Calculated properties

Q: What does r2SCAN+rVV10 give for a single C adatom on bare ZrN(100) (remark: not checked against measurements; the program warned about an electronic state)?
A: The E_ads (vs. isolated atom, negative = bound) is -6.304 eV.

Task: estimate the DFT-PBEsol result for a single Co adatom on monolayer h-BN under 3% of biaxial tension (remark: the same calculation in r2SCAN+rVV10 missed its lab check on metal adatoms; a closer site of lower spin may have been missed).
Answer: E_ads (vs. isolated atom, negative = bound) -1.053 eV